DFT results

InGa2AsSb2 (space group I-4m2); PBEsol (remark: without LO-TO splitting); maximum zone-center phonon frequency (no LO-TO splitting): 229 cm^-1
Zr5C2N3 (space group C2/m), +1.5% uniaxial strain along [100]; r2SCAN+rVV10; density of states N(E) averaged over approximately E_F ± 0.2 eV: 0.270 states/eV per atom
InCuGa2O4 (space group P-6m2), (10-10) biaxial strain, ε_∥ = +1.6%, ε_⊥ = 0; PBE; ΔE vs. the undeformed cell: 6.717 meV atom⁻¹; avg. in-plane stress (+ = tension): 5.136 GPa
Na3SbSeS3 (space group R3m), biaxially strained by -2.25% in the (0001) plane; PBE (remark: doubtful); electron band mass: 0.83 m0